Q: What does r²SCAN+rVV10 give for cadmium dichloride (R-3m)?
A: The strain ε of the layer when freed from the bulk is -0.3 %, the center-to-center distance between adjacent layers in the bulk is 5.82 Å and the shortest interlayer contact distance d_min is 3.68 Å.

Q: What does r²SCAN+rVV10 give for LaBrClF (R3m)?
A: The strain ε of the layer when freed from the bulk is 0.0 %, the center-to-center distance between adjacent layers in the bulk is 6.68 Å and the shortest interlayer contact distance d_min is 3.81 Å.

Q: What does r²SCAN+rVV10 give for Ta2IrSe6 (tantalum iridium selenide) (C2/m)?
A: The strain ε of the layer when freed from the bulk is 0.0 %, the center-to-center distance between adjacent layers in the bulk is 6.38 Å and the shortest interlayer contact distance d_min is 3.61 Å.

Q: What does r²SCAN+rVV10 give for TaSe3 (P21/m)?
A: The strain ε of the layer when freed from the bulk is 0.0 %, the center-to-center distance between adjacent layers in the bulk is 9.21 Å and the shortest interlayer contact distance d_min is 3.81 Å.

Task: estimate the r²SCAN+rVV10 result for Cu2Cd3Br8 (copper cadmium bromide) (C2/m).
Answer: strain ε of the layer when freed from the bulk -0.4 %, center-to-center distance between adjacent layers in the bulk 6.32 Å and shortest interlayer contact distance d_min 3.43 Å

Task: estimate the r²SCAN+rVV10 result for the Ba-Rh-Au compound Ba8Rh3Au (R-3m).
Answer: strain ε of the layer when freed from the bulk -0.4 %, center-to-center distance between adjacent layers in the bulk 7.08 Å and shortest interlayer contact distance d_min 4.57 Å

Task: estimate the r²SCAN+rVV10 result for Ba2S (barium sulfide) (P4/nmm).
Answer: strain ε of the layer when freed from the bulk -0.5 %, center-to-center distance between adjacent layers in the bulk 12.71 Å and shortest interlayer contact distance d_min 4.56 Å

Task: estimate the r²SCAN+rVV10 result for the Cu-Au-Bi compound CuAuBi (P-3m1).
Answer: strain ε of the layer when freed from the bulk 2.2 %, center-to-center distance between adjacent layers in the bulk 8.54 Å and shortest interlayer contact distance d_min 3.48 Å

Q: What does r²SCAN+U+rVV10 give for CdMn2Cl6 (cadmium manganese chloride) (C2/m)?
A: The strain ε of the layer when freed from the bulk is -0.2 %, the center-to-center distance between adjacent layers in the bulk is 5.82 Å and the shortest interlayer contact distance d_min is 3.59 Å.

Task: estimate the r²SCAN+rVV10 result for Cu2As2Se5 (C2/m).
Answer: strain ε of the layer when freed from the bulk -0.2 %, center-to-center distance between adjacent layers in the bulk 9.15 Å and shortest interlayer contact distance d_min 3.69 Å

Q: What does r²SCAN+rVV10 give for TaS2 (R3m) (layer: kind 1 of 2)?
A: The strain ε of the layer when freed from the bulk is 0.8 %, the center-to-center distance between adjacent layers in the bulk is 6.00 Å and the shortest interlayer contact distance d_min is 3.49 Å.

Q: What does r²SCAN+rVV10 give for As2TeSe2 (R3m)?
A: The strain ε of the layer when freed from the bulk is -0.4 %, the center-to-center distance between adjacent layers in the bulk is 9.56 Å and the shortest interlayer contact distance d_min is 3.79 Å.

Task: estimate the r²SCAN+rVV10 result for Ti2PTe2 (R-3m).
Answer: strain ε of the layer when freed from the bulk -0.2 %, center-to-center distance between adjacent layers in the bulk 9.66 Å and shortest interlayer contact distance d_min 3.99 Å

Q: What does r²SCAN+rVV10 give for TiHSeBr (R3m)?
A: The strain ε of the layer when freed from the bulk is 0.0 %, the center-to-center distance between adjacent layers in the bulk is 6.76 Å and the shortest interlayer contact distance d_min is 3.80 Å.

Q: What does r²SCAN+rVV10 give for PtRh2Te6 (platinum rhodium telluride) (P-31m)?
A: The strain ε of the layer when freed from the bulk is -4.5 %, the center-to-center distance between adjacent layers in the bulk is 5.32 Å and the shortest interlayer contact distance d_min is 3.45 Å.

Q: What does r²SCAN+rVV10 give for the Sr-Zn compound SrZn (R-3m)?
A: The strain ε of the layer when freed from the bulk is 0.3 %, the center-to-center distance between adjacent layers in the bulk is 7.80 Å and the shortest interlayer contact distance d_min is 4.53 Å.

Task: estimate the r²SCAN+rVV10 result for Sr6IrPt (Amm2).
Answer: strain ε of the layer when freed from the bulk 0.0 %, center-to-center distance between adjacent layers in the bulk 6.94 Å and shortest interlayer contact distance d_min 4.32 Å

Q: What does r²SCAN+rVV10 give for Mg(OH)Cl (P63mc)?
A: The strain ε of the layer when freed from the bulk is 0.0 %, the center-to-center distance between adjacent layers in the bulk is 5.13 Å and the shortest interlayer contact distance d_min is 2.61 Å.

Task: estimate the r²SCAN+rVV10 result for Ca2In2S5 (calcium indium sulfide) (P-3m1).
Answer: strain ε of the layer when freed from the bulk -0.3 %, center-to-center distance between adjacent layers in the bulk 16.07 Å and shortest interlayer contact distance d_min 3.76 Å

Task: estimate the r²SCAN+rVV10 result for Mg2Al2Se5 (magnesium aluminum selenide) (P-3m1).
Answer: strain ε of the layer when freed from the bulk 0.0 %, center-to-center distance between adjacent layers in the bulk 16.03 Å and shortest interlayer contact distance d_min 4.03 Å

Q: What does r²SCAN+rVV10 give for the Ba-Sr-Pd-Cu compound BaSrPdCu (R3m)?
A: The strain ε of the layer when freed from the bulk is 0.5 %, the center-to-center distance between adjacent layers in the bulk is 8.00 Å and the shortest interlayer contact distance d_min is 4.75 Å.

Task: estimate the r²SCAN+rVV10 result for Y4As3 (R-3m).
Answer: strain ε of the layer when freed from the bulk 0.0 %, center-to-center distance between adjacent layers in the bulk 13.07 Å and shortest interlayer contact distance d_min 3.93 Å

Task: estimate the r²SCAN+rVV10 result for the Sr-Cu-Zn compound Sr2CuZn (R3m).
Answer: strain ε of the layer when freed from the bulk 0.5 %, center-to-center distance between adjacent layers in the bulk 7.87 Å and shortest interlayer contact distance d_min 4.50 Å

Q: What does r²SCAN+rVV10 give for the Sr-Rh-Ga compound Sr2RhGa (R3m)?
A: The strain ε of the layer when freed from the bulk is 1.5 %, the center-to-center distance between adjacent layers in the bulk is 8.16 Å and the shortest interlayer contact distance d_min is 4.66 Å.

Task: estimate the r²SCAN+rVV10 result for NbHTeS (R3m).
Answer: strain ε of the layer when freed from the bulk 0.0 %, center-to-center distance between adjacent layers in the bulk 6.73 Å and shortest interlayer contact distance d_min 3.75 Å

Task: estimate the r²SCAN+rVV10 result for NiCoTe2 (nickel cobalt telluride) (P-4m2).
Answer: strain ε of the layer when freed from the bulk -1.4 %, center-to-center distance between adjacent layers in the bulk 6.00 Å and shortest interlayer contact distance d_min 3.83 Å

Task: estimate the r²SCAN+rVV10 result for Co2SbTe2 (P6_3/mmc).
Answer: strain ε of the layer when freed from the bulk -1.3 %, center-to-center distance between adjacent layers in the bulk 8.09 Å and shortest interlayer contact distance d_min 3.64 Å

Q: What does r²SCAN+rVV10 give for AlCl3 (C2/m)?
A: The strain ε of the layer when freed from the bulk is 0.0 %, the center-to-center distance between adjacent layers in the bulk is 5.81 Å and the shortest interlayer contact distance d_min is 3.65 Å.

Q: What does r²SCAN+rVV10 give for the Ba-Cu compound BaCu (P6_3/mmc)?
A: The strain ε of the layer when freed from the bulk is -0.4 %, the center-to-center distance between adjacent layers in the bulk is 8.21 Å and the shortest interlayer contact distance d_min is 4.83 Å.

Q: What does r²SCAN+rVV10 give for Ti2PSe2 (R-3m)?
A: The strain ε of the layer when freed from the bulk is 0.0 %, the center-to-center distance between adjacent layers in the bulk is 8.95 Å and the shortest interlayer contact distance d_min is 3.63 Å.

Task: estimate the r²SCAN+rVV10 result for Zr2AsTe2 (R-3m).
Answer: strain ε of the layer when freed from the bulk 0.0 %, center-to-center distance between adjacent layers in the bulk 9.93 Å and shortest interlayer contact distance d_min 3.93 Å

Q: What does r²SCAN+rVV10 give for TiNBr (Pmmn)?
A: The strain ε of the layer when freed from the bulk is 0.0 %, the center-to-center distance between adjacent layers in the bulk is 8.33 Å and the shortest interlayer contact distance d_min is 3.85 Å.